TaWTiN3 (Cm), +1% uniaxial strain along [010], other dimensions held
functional: GGA-PBE
remark: doubtful
electronic DOS in a window of about ±0.2 eV centered on the Fermi energy: 0.097 states/eV per atom